| crystal | symmetry | functional | result | experimental value |
|---|---|---|---|---|
| Y3AlC (yttrium aluminum carbide) | Pm-3m, cubic | DFT (PBEsol) | density 4.485 g/cm³; mean distance to the nearest neighbour 2.619 Å; lattice constant a 4.837 Å; mean distance from the Al site to its 12 nearest neighbours 3.420 Å | a = 4.878 Å (cubic antiperovskite) |
| PbP | P-3m1 | r2SCAN+rVV10 | density 8.239 g/cm³; mean distance to the nearest neighbour 2.768 Å; lattice constant a 3.364 Å; lattice constant c 9.795 Å; mean distance from the Pb site to its 4 nearest neighbours 3.291 Å | - |
| BNaO4V | I-4, tetragonal | HSE06 hybrid DFT | density 2.897 g/cm³; mean distance to the nearest neighbour 1.640 Å; lattice constant a 4.817 Å; lattice constant c 7.348 Å; mean distance from the V site to its 4 nearest neighbours 1.776 Å | - |
| Al2As4BGa | P3m1, trigonal | HSE06 hybrid DFT | density 4.376 g/cm³; mean distance to the nearest neighbour 2.312 Å; lattice constant a 3.849 Å; lattice constant c 12.84 Å; mean distance from the As site to its first shell of neighbours 2.370 Å | - |
| Hg6S3SeTe2 | C2/m, monoclinic | DFT (PBEsol) | density 9.817 g/cm³; mean distance to the nearest neighbour 2.729 Å; lattice constant a 13.48 Å; lattice constant b 3.983 Å; lattice constant c 11.43 Å; β of the conventional cell 115.8 ° | - |
| Ca2IrZnC (calcium iridium zinc carbide) | P4/mmm, tetragonal | r2SCAN meta-GGA | density 5.849 g/cm³; mean distance to the nearest neighbour 2.422 Å; lattice constant a 5.088 Å; lattice constant c 3.835 Å; mean distance from the Zn site to its 22 nearest neighbours 3.644 Å | - |
| GdSnS (gadolinium tin sulfide) | P4/nmm, tetragonal | DFT (PBEsol) | density 6.299 g/cm³; mean distance to the nearest neighbour 2.850 Å; lattice constant a 4.428 Å; lattice constant c 8.283 Å; mean distance from the S site to its 4 nearest neighbours 2.637 Å | - |
| SSe3Si4Zr4 | I4mm, tetragonal | r2SCAN meta-GGA | density 5.554 g/cm³; mean distance to the nearest neighbour 2.656 Å; lattice constant a 5.039 Å; lattice constant c 17.57 Å; mean distance from S to its 5 nearest neighbours 2.844 Å; mean distance from Se to its 5 nearest neighbours 2.868 Å | - |
| Ir4In4AlB | C2/m | r2SCAN meta-GGA | density 12.51 g/cm³; mean distance to the nearest neighbour 2.394 Å; lattice constant a 6.669 Å; lattice constant b 8.273 Å; lattice constant c 6.676 Å; β of the conventional cell 114.1 ° | - |
| intermetallic WAg2Ni | Pmmm, orthorhombic | r2SCAN meta-GGA | density 12.64 g/cm³; mean distance to the nearest neighbour 2.612 Å; lattice constant a 2.659 Å; lattice constant b 4.305 Å; lattice constant c 5.257 Å; mean distance from the Ag site to its 12 nearest neighbours 2.782 Å | - |
| hafnium monosulfide (HfS) | P63/mmc, hexagonal | DFT (PBEsol) | density 10.61 g/cm³; mean distance to the nearest neighbour 2.586 Å; lattice constant a 3.298 Å; lattice constant c 6.998 Å; mean distance from the Hf site to its 6 nearest neighbours 2.586 Å | - |
| Al2GaLa3Y3Zn3 | Imm2, orthorhombic | r2SCAN meta-GGA | density 5.522 g/cm³; mean distance to the nearest neighbour 3.165 Å; lattice constant a 5.216 Å; lattice constant b 15.67 Å; lattice constant c 7.381 Å; mean distance from Al to its 8 nearest neighbours 3.206 Å | - |